First-principles data

## TiClI2 (Ama2), neutral Ti vacancy defect, 32-atom supercell
HSE06+D3(BJ) results
remark: doubtful: the run may have ended in a false, metastable or unconverged electronic or spin state
net spin moment of the cell: 0.000 μB
largest spin moment on one atom: 0.843 μB

## NaCl-type KBr(001) slab, 13.1 Å thick film
PBEsol results
electron affinity: 1.6 eV
expt.: KBr (Fm-3m): electron affinity 0.8 eV

## LaAg6Al2 (P4/mmm), Sn substituting for Al, 1 in 8
vdW-DF3-opt1 results
density of states within about 0.4 eV of the Fermi level: 0.424 states/eV per atom

## Mg3Sc4Hf (P4/mmm), neutral Sc vacancy defect (next to 4 Hf, 4 Mg and 4 Sc), 32-atom supercell, referenced to the pure elements
r²SCAN results
formation energy: 2.2 eV

## In5PAs2Sb2(100) slab (I-4m2), 8.8 Å thick film
TM results
theoretical smallest direct gap: 0.758 eV

## CuSn2(100) slab (Pnma), 5.3 Å thick film
HSEsol results
remark: doubtful: it includes the strain energy of another functional's geometry
surface energy: 0.6 J/m2

## Hf2NbC3 (I4/mmm)
PBEsol results
density of states within about 0.4 eV of the Fermi level: 0.241 states/eV per atom

## Mg9InSn2 (P4/mmm), Tl-for-In substitution, sublattice concentration 1/4
HSE06 results
density of states within about 0.4 eV of the Fermi level: 0.334 states/eV per atom

## Al8GaB15P24 (P3m1)
B3PW91 results
theoretical widest gap near the Fermi level: 1.430 eV
theoretical gap between filled and empty levels: 1.430 eV

## MoPtNi4 (F-43m), Co substituting for Ni, 1 in 16
PBEsol results
substitution energy: 0.1 eV

## La5Pb3S (P63/mcm), neutral N at an interstitial site, 36-atom supercell, referenced to the pure elements
PBEsol results
formation energy: -1.1 eV

## Mg3Cd3S2Se4 (P3m1), Sb-for-Cd substitution (next to 3 S and 1 Se), sublattice concentration 1/12
HSE06 results
remark: doubtful: it includes the strain energy of another functional's geometry
substitution energy: 2.9 eV

## HfTa4Nb2C7 (C2/m)
PBEsol results
density of states within about 0.4 eV of the Fermi level: 0.310 states/eV per atom

## TlNiO3(001) slab (Pnma), 5.2 Å thick film
HISS results
ionization potential: 7.7 eV

## BaMg2AgSi (I4mm)
PBEsol results
elastic constant C33: 72.20 GPa
elastic constant C44: 29.43 GPa
Poisson's ratio (Hill average): 0.264
longitudinal speed of sound in a polycrystal: 4.386 km/s
transverse speed of sound in a polycrystal: 2.483 km/s
elastic Debye temperature: 283.4 K

## Au7Ag2In2 (C2/m), (110) surface, 12.4 Å film
r²SCAN results
remark: doubtful: the cells may differ in a second way, such as a distortion that only some of them made, so their differences needn't come from the stated change
surface energy: 0.8 J/m2

## HfZrBi (I4mm), neutral Zr on the Bi site, 27-atom supercell
HSE06 results
density of states within about 0.4 eV of the Fermi level: 0.627 states/eV per atom

## MnCo2Ge (Fm-3m), Nb-for-Mn substitution, sublattice concentration 1/8
r²SCAN results
density of states within about 0.4 eV of the Fermi level: 0.285 states/eV per atom
spin polarisation near the Fermi level: 75.72 %
net spin moment of the cell: 38.01 μB
largest spin moment on one atom: 3.356 μB

## Pt2ZnSi2 (C2/m), Ge-for-Si substitution, 8.33% Ge-doped
SOGGA11 results
density of states within about 0.4 eV of the Fermi level: 0.277 states/eV per atom

## Pd2Au8InSn (P-1)
SCAN+rVV10 results
remark: doubtful: it includes the strain energy of another functional's geometry
formation energy: -0.2 eV/atom

## V4Pd3 (P6/mmm)
RPA@r²SCAN results
formation energy: -0.1 eV/atom

## Cs2OsCl5Br(100) slab (I4mm), 10.9 Å thick film
r²SCAN results
ionization potential: 5.4 eV

## Ba3Cu4P4 (P-3m1)
HSE12s results
density of states within about 0.4 eV of the Fermi level: 0.350 states/eV per atom

## Zn2SnGeS6 (R3)
PET-MAD-S 1.6+D3(BJ) (machine-learned potential) results
volume: 20 Å³/atom